Calculated properties

tetragonal Mn2YSi2 (100) [I4/mmm, #139], 3.8-Å-thick slab | optB86b-vdW (remark: doubtful: it includes the strain energy of another functional's geometry) | E_surf 2.31 J/m2
LaAgPb [P63mc], (11-20) surface, 7.3 Å film | PET-OMat-S (machine-learned potential) | E_surf 0.82 J/m2
CsZnAs [C2/m], (010) surface, 6.3 Å film | LDA+U (remark: doubtful: it includes the strain energy of another functional's geometry) | E_surf 0.51 J/m2
rhombohedral Pd3Te2 (0001) [R32, #155], 5.3-Å-thick slab | HSE06 (remark: doubtful: it includes the strain energy of another functional's geometry) | E_surf 0.91 J/m2